Simulation summary

## C15 LaRu2 (space group Fd-3m, cubic), platinum dopant on a ruthenium site, on 1 of 16 sublattice sites
DFT-PBE results
density of states within about 0.4 eV of the Fermi energy: 1.344 states/eV per atom

## trigonal CSi3 (space group P3m1, trigonal)
DFT (LDA) results
density of states within about 0.4 eV of the Fermi energy: 0.200 states/eV per atom

## Nb6BiSb (space group Pm-3), neutral Sb vacancy, 32-atom cell
DFT-PBEsol results
remark: doubtful
density of states within about 0.4 eV of the Fermi energy: 0.864 states/eV per atom

## tetragonal CMo2NTi2 (space group I-4m2, tetragonal), neutral molybdenum vacancy defect, 30-atom host supercell
DFT-PBEsol results
density of states within about 0.4 eV of the Fermi energy: 0.634 states/eV per atom

## Hf4ZrN5 (space group I4/mmm)
DFT-PBEsol results
density of states within about 0.4 eV of the Fermi energy: 0.299 states/eV per atom

## CaF2-type CoSi2, neutral interstitial cobalt, 24-atom host supercell
DFT-PBEsol results
density of states within about 0.4 eV of the Fermi energy: 0.345 states/eV per atom

## orthorhombic Co3NiSi8 (space group Cmmm, orthorhombic), gold dopant on a cobalt site (site 2 of 2), on 1 of 6 sublattice sites
DFT (r2SCAN) results
density of states within about 0.4 eV of the Fermi energy: 0.184 states/eV per atom

## hexagonal CInMgZr (space group P-6m2, hexagonal), neutral indium-on-magnesium antisite, 32-atom host supercell
DFT-PBEsol results
density of states within about 0.4 eV of the Fermi energy: 0.273 states/eV per atom